First-principles data

With PBE+D3(BJ), we obtain for NbBiSe₄ (P2/m) (biaxial ε∥ = +3%, (100) plane) a distance from niobium to the furthest atom in its first coordination sphere of 2.649 Å and an εzz (z normal to the (100) plane) of -2.084 %.

With DFT (PBE), we obtain for Al₂GaGdO₆ (R3) an average volume per atom of 10.4 Å^3/atom.

With SevenNet-l3i5+D3(BJ) (machine-learned potential), we obtain for W₂SSe₂Te (P3m1) (P3m1 site ordering, fraction of unlike pairs = 9%) an average volume per atom of 20.2 Å^3/atom.

Calculations on ordered AlAs₀.₅Sb₀.₅ (R3m) (biaxial ε∥ = -0.75%, (0001) plane) with DFT (PBE) yield a lattice constant a of 4.198 Å, a unit-cell parameter c of 20.85 Å, a ρ of 3.924 g/cm³, an avg. NN distance rNN of 2.535 Å, a min. Sb–1NN distance of 2.627 Å and a distance from antimony to the furthest atom in its first coordination sphere of 2.688 Å.

With PET-OMAD-S (machine-learned potential), we obtain for TiGe (F4̄3m) (remark: doubtful: the cell is unstable against strain in DFT) a single-crystal elastic constant C11 of 53.91 GPa, a single-crystal elastic constant C12 of 67.11 GPa and a single-crystal elastic constant C44 of -15.48 GPa.

With PET-OMat-S (machine-learned potential), we obtain for SnTiSe₄ (Cmmm) an enthalpy of formation of -0.55 eV atom⁻¹.

With optB88-vdW, we obtain for NbTiC₂ (P4/mmm) (biaxial ε∥ = +1.5%, (001) plane) an average DOS within approximately ±0.2 eV of the Fermi level of 0.334 states/eV per atom and an average electron speed at the Fermi level of 6.237 10⁵ m/s.

Calculations on RbH₈AlN₄ (P4/n) with PW91 yield a theoretical lowest direct bandgap of 3.386 eV.